Calculations on Sr_Al in AlN (charge +2, spin 3/2, about Cs symmetry, nucleus: N with 3 Al at 1.90 to 1.94 Å and 1 Sr at 2.30 Å, with the most spin, mean of 3 alike) with HSE06 (remark: the ground state is unsure) yield a principal ¹⁴N hyperfine value (smallest in size) of -3.76 MHz, a principal ¹⁴N hyperfine value (middle in size) of -3.88 MHz, a principal ¹⁴N hyperfine value (largest in size) of 31.8 MHz and a core-polarization part of the isotropic ¹⁴N hyperfine coupling of -11.9 MHz.